Simulation summary

[DFT (r2SCAN)] zinc blende GaP, substitutional Nb impurity at the Ga site, total magnetization (μB): 2 for q = 0, 1 for q = -1 (remark: the spin is unsure; such values missed their lab check): full width at half maximum of the emission band at 0 K for hole capture at charge -1 = 0.11 eV